Formula  Symmetry  System  expt.  Method  Remark  Magnetic moment per atom [μB/atom]
HfV2SnS8  P2/m  spins ferromagnetic  -  r2SCAN  -  0.2
ZrFeCo₄  F4̄3m  -2.4% biaxial strain in the (001) plane  -  HSE06  -  1.5
FeRhNi₂  P4/mmm  -  -  r2SCAN  -  1.4
Hf₃VN  Pm3̄m  on the lattice of Hf3TaN  -  WC  -  0.0
Re₃Fe₃Ga₂  Pmmm  -  -  PBEsol  -  0.8
FeRhPt₄  Amm2  -  -  SCAN  -  1.0
Fe₄CoSn₂  R3̄m  at 12 GPa  -  r2SCAN  -  1.6
cubic spinel magnesium manganite  -  -  MgMn2O4 (phase not stated): saturation moment per atom 0.029 μB (4.2 K, approximate)  OFR2  -  1.1
MnCu₅P  P4/mmm  -  -  HSE06  -  0.7
Tl2CuMnCl6  C2/m  spins parallel  -  r2SCAN  -  0.4
ZrNi₄Sb  F4̄3m  +2.4% biaxial strain in the (001) plane  -  PBEsol  -  0.2
NbNi₈  I4/mmm  +0.75% biaxial strain in the (100) plane  -  PBEsol  -  0.1
Mn₂SnPb₃  Fmm2  -  -  r2SCAN  -  1.2
K₄NiO₄  C2/m  spins alternating (001) planes  -  PBEsol  -  0.0
PdF2-type cobalt fluoride  -  spins parallel  -  r2SCAN  -  1.0
MoFeIrGe  R3m  -  -  r2SCAN  -  0.0
CoSn  Pm3̄m  on the lattice of CoAl  -  LDA  doubtful  0.0
Co₄RhNiAl₆  Imm2  +1% uniaxial strain along [001], other dimensions held  -  PBEsol  -  0.1
Cs₂NiRhS₄  P2/c  -  -  HSE12  -  0.1
MnCoP  P-62m  on the lattice of MnRhP  unstrained MnCoP (Pnma): saturation moment per atom 1 μB (approximate)  optB88-vdW  -  1.1
SnV₂S₅Te  P3m1  +1.5% biaxial strain in the (0001) plane, other dimensions held  -  rev-vdW-DF2  -  0.1
TaMoCo4Al2  P4/mmm  -  -  PBEsol  -  0.6
GaCoF₆  R3̄  on the lattice of CrCoF6  -  r2SCAN  -  0.5
BaCo₂Si  P6₃/mmc  -  -  LDA  -  0.3